Simulation summary

With r2SCAN+rVV10, we obtain for Ta₂Te₃ (P2₁/m, monoclinic) a wavelength of the dip in reflectivity of 520 nm and a dip reflectivity R_dip of 35 %.

Calculations on K2Mg2TeO6 (C2/m) with r2SCAN yield a mean Bader basin volume V_Bader of K of 18.2 Å3, a mean Bader basin volume V_Bader of Mg of 4.8 Å3, a mean Bader basin volume V_Bader of Te of 8.6 Å3 and a mean Bader basin volume V_Bader of O of 15.7 Å3.